Calculated properties

Si at the Σ13 (431)[-111] symmetric tilt grain boundary in bcc Mo, one solute atom per 1.01 nm² by r²SCAN (remark: only its sign was checked against measurements) -> free-surface minus interface segregation energy per solute atom (Rice-Wang, negative = embrittling), with the most stable site on either fracture surface -0.77 eV, ΔW_sep (solute at its lowest-energy fracture-surface site) -0.12 J/m²